r2SCAN gives WRu₃Si₂ in P4/mmm a density of states within about 0.4 eV of the Fermi level of 0.368 states/eV per atom.
r2SCAN+rVV10 gives the (010) surface of Co2Ge3 in C2/c (9.9 Å film) a surface energy of 1.4 J/m2.
PBEsol predicts that Fe₃Co₈NiPd in Cm has a net magnetic moment of 1.7 μB/atom.
PBEsol gives a Sc₃Ta₂NbC₆(010) slab in C2/m (4.8 Å thick) a work function of 3.9 eV.